scalar-relativistic r²SCAN run on isolated neutral Re–Pt atom pair, lowest state found, E(AB) − E(A) − E(B) (remark: not checked against measurements; lacks spin-orbit coupling, which matters here) finished: E_int at R = 1.8 Å = 1.748 eV, E_int at R = 2 Å = -2.726 eV, E_int at R = 2.2 Å = -3.947 eV
r²SCAN with spin–orbit coupling + Boltzmann transport with a constant relaxation time run on SrAu₃Al₂ [No. 62], r²SCAN geometry, b < c < a setting (remark: the same calculation in r2SCAN missed its lab check on Hall coefficients for a constant mean free path; a component's sign depends on the scattering that is assumed) finished: low-field ordinary Hall constant at 295 K for a field applied along the a direction (positive if hole-like) = 0.169 ×10⁻¹⁰ m³/C, ordinary RH at 295 K (H ∥ b, low-field limit, negative if electron-like) = -6.74 ×10⁻¹⁰ m³/C, low-field ordinary RH (295 K, H ∥ c) = -10.7 ×10⁻¹⁰ m³/C, directionally averaged low-field Hall coefficient R0 at T = 295 K = -5.76 ×10⁻¹⁰ m³/C
rev-vdW-DF2 run on *CH₂CH → *CH₂ + *CH on β-Mo₂N(001) (Mo/N-terminated) (remark: this method missed its lab check) finished: Ea from the adsorbed reactant = 0.76 eV
ωB97M-V//ωB97X-D3(BJ) run on gaseous BH2(CO), name: carbonyldihydridoboron (remark: not checked against measurements) finished: vertical IE = 8.91 eV, first adiabatic ionization energy = 8.59 eV, vertical electron affinity EA_v = 0.97 eV, AEA = 1.12 eV, vertical detachment energy of the anion = 1.24 eV